Y2Cu2Se in R-3m by r2SCAN meta-GGA => formation energy -0.95 eV/atom
Tl2AgU2Se6 in #12 by r2SCAN+rVV10 => electrons per atom (filled shells, Tl 6s) 1.9, band centre from the Fermi level (filled shells, Tl 6s) -4.82 eV, electrons per atom (filled shells, Tl 6p) 0.9, electrons per atom (filled shells, Ag 4d) 9.9, band centre from the Fermi level (filled shells, Ag 4d) -3.62 eV, electrons per atom (filled shells, U 6d) 2.5
C4H5N3O5 in #2 by r2SCAN+rVV10 => electrons per atom (filled shells, N 2p) 3.0, band centre from the valence band top (filled shells, N 2p) -5.31 eV
MoNiP in #189 by r2SCAN meta-GGA => resistivity times mean free path along worst axis 17.6 ×10⁻¹⁶ Ω m²
Ba2Pt3CuGe4 in P-4m2 by r2SCAN meta-GGA => density 9.74 g/cm³
BaCu(SO4)2 in #2 by r2SCAN+U => mean Bader basin volume (Ba) 23.6 Å³, mean Bader basin volume (Cu) 9.2 Å³, mean Bader basin volume (S) 3.5 Å³, mean Bader basin volume (O) 14.1 Å³
Sr4Pd3P in Pmm2 by r2SCAN meta-GGA => mean interband ε2 from 800 to 2500 nm 22
Co6Al5Ge in #65 by r2SCAN meta-GGA => shear modulus 122 GPa, Young's modulus 300 GPa, Poisson ratio 0.23, density 6.79 g/cm³, hydrostatic bulk modulus 186 GPa, universal anisotropy index 0.28
NbRuSn in #189 by r2SCAN meta-GGA => plasma frequency 2.68 eV, rms Fermi velocity 3.47 ×10⁵ m/s, resistivity times mean free path 24.7 ×10⁻¹⁶ Ω m², lowest plasma frequency 1.96 eV, highest plasma frequency 3.72 eV, resistivity times mean free path along best axis 13.0 ×10⁻¹⁶ Ω m²
BiCuOS in #20 by r2SCAN meta-GGA => field gradient Vzz (Bi) -17.0 ×10²¹ V/m², field gradient's asymmetry (Bi) 0.12, quadrupole coupling size (Bi) 174 MHz, highest NQR line (Bi) 28.9 MHz, field gradient Vzz (S) 5.21 ×10²¹ V/m², field gradient's asymmetry (S) 0.67
LiNbAs2O7 in #1 by r2SCAN meta-GGA => nearest neighbours (As–O) 1.67 Å, nearest neighbours (Nb–O) 1.73 Å, nearest neighbours (Li–O) 1.89 Å
NdGaGe2O7 in P21/c by r2SCAN meta-GGA => elastic constant (C11) 193 GPa, elastic constant (C12) 87.2 GPa, elastic constant (C13) 103 GPa, elastic constant (C22) 298 GPa, elastic constant (C23) 113 GPa, elastic constant (C33) 239 GPa